Computed values

| Crystal | Symmetry | System | Method | Result |
|---|---|---|---|---|
| Ga2SiO4F2 | Pnma | - | DFT-r2SCAN | F_vib(50 K) 80 meV per atom; F_vib(100 K) 80 meV per atom; F_vib(200 K) 73 meV per atom; F_vib(298 K) 61 meV per atom; F_vib(600 K) -12 meV per atom; F_vib(1000 K) -161 meV per atom |
| ZrSrSi3O9 | P-6c2 | - | DFT-r2SCAN | rms vibrational amplitude of oxygen in the c direction at 298 K 0.100 angstrom; rms displacement of O perpendicular to c at 298 K 0.088 angstrom |
| Ti2Fe3As2 | R3m | - | DFT-r2SCAN | largest longitudinal piezoelectric stress constant 0.57 C/m2; longitudinal d_max 2.7 pC/N; maximum shear piezoelectric charge constant 5.4 pC/N; hydrostatic charge coefficient dh (absolute value) 0.3 pC/N; effective g33 along the optimum direction 5.4 mV m/N; highest electromechanical coupling constant K² (thickness mode) 0.2 % |
| AlFe3Si2 | P4/mmm | - | DFT-r2SCAN | rms vibrational amplitude of iron in the c direction at 298 K 0.053 angstrom; rms displacement of Fe perpendicular to c at 298 K 0.053 angstrom; rms vibrational amplitude of aluminum in the c direction at 298 K 0.059 angstrom; rms displacement of Al perpendicular to c at 298 K 0.058 angstrom; rms vibrational amplitude of silicon in the c direction at 298 K 0.060 angstrom; rms displacement of Si perpendicular to c at 298 K 0.059 angstrom |
| CsNa2BO3 | Pmmn | electrons | HSE06 + spin-orbit coupling | maximum S²σ/τ at 300 K 2.8 ×10¹⁰ W/(m K² s); maximum S²σ/τ at 600 K 7.8 ×10¹⁰ W/(m K² s); maximum S²σ/τ at 900 K 14 ×10¹⁰ W/(m K² s) |
| Mg2ZnSeS2 | Cmc21 | - | DFT-r2SCAN | F_vib(50 K) 40 meV per atom; F_vib(100 K) 37 meV per atom; F_vib(200 K) 21 meV per atom; F_vib(298 K) -4 meV per atom; F_vib(600 K) -123 meV per atom; F_vib(1000 K) -340 meV per atom |
| MgGeN2 | I-42d | holes | HSE06 + spin-orbit coupling | Seebeck coefficient at 900 K and a carrier concentration of 1e+18 cm⁻³ 817 uV/K; Seebeck coefficient at 900 K and a carrier concentration of 1e+19 cm⁻³ 619 uV/K; Seebeck coefficient at 900 K and a carrier concentration of 1e+20 cm⁻³ 422 uV/K; Seebeck coefficient at 900 K and a carrier concentration of 1e+21 cm⁻³ 236 uV/K |
| NbAl3Sr3Si2O14 | P321 | - | DFT-r2SCAN | largest linear electro-optic coefficient 0.70 pm/V; largest EO figure of merit n³r 3.74 pm/V; maximum electro-optic figure of merit n³r/ε (ε along the field) 0.36 pm/V |
| PtS2 | R-3m | holes | HSE06 + spin-orbit coupling | Seebeck coefficient at 600 K and a carrier concentration of 1e+18 cm⁻³ 754 uV/K; Seebeck coefficient at 600 K and a carrier concentration of 1e+19 cm⁻³ 556 uV/K; Seebeck coefficient at 600 K and a carrier concentration of 1e+20 cm⁻³ 358 uV/K; Seebeck coefficient at 600 K and a carrier concentration of 1e+21 cm⁻³ 162 uV/K |
| CaBa2B6O12 | R-3c | electrons | r²SCAN + spin-orbit coupling | Seebeck coefficient at 600 K and a carrier concentration of 1e+18 cm⁻³ -512 uV/K; Seebeck coefficient at 600 K and a carrier concentration of 1e+19 cm⁻³ -316 uV/K; Seebeck coefficient at 600 K and a carrier concentration of 1e+20 cm⁻³ -138 uV/K |
| ZnPdTi4 | P4/mmm | - | DFT-r2SCAN | superconducting Tc (mu* = 0.10) 0.83 K; superconducting Tc (mu* = 0.16) 0.13 K |
| Nb2LiO5 | Cmcm | - | DFT-r2SCAN | energy below which phonons contribute half of the electrical resistivity at 77 K 21 meV |